DFT results

At the PBEsol, quasi-harmonic to first order level, Hf2SnC MAX phase (P63/mmc) shows an average linear thermal expansion coefficient at room temperature (PBEsol) of 7.2 10⁻⁶/K, a mean linear CTE (300–1000 K, PBEsol) of 8.0 10⁻⁶/K, a thermodynamic Gruneisen parameter γ_th from PBEsol at room temperature of 1.50 and a (∂P/∂T)_V at room temperature from PBEsol of 3.18 MPa/K. Experiment gives it a linear thermal expansion coefficient of 8.1 10⁻⁶/K (211 MAX phase, polycrystal, dilatometry).